Crystal	System	Functional	Mean Mg–O_carboxyl distance [Å]	d<sub>mean</sub>(Mg–OH_alc) [Å]	Mean bond length ⟨Mg–OH⟩ [Å]	Average magnesium–water bond length [Å]	Hydrogen-bond number N<sub>HB</sub> (donor: solute, acceptor: outer waters)	no. of H-bonds accepted from outer H₂O
aqueous [Mg(C6H5O7)(OH)(H2O)2]²⁻	octahedral, singlet, ligand bound by 1 alcohol OH and 2 carboxyl O, protonated at coordinated alcohol O; ligand, in any protonation state: citrate	B3LYP-D4/C-PCM with 12 explicit outer waters	2.104	2.123	1.994	2.104	4	13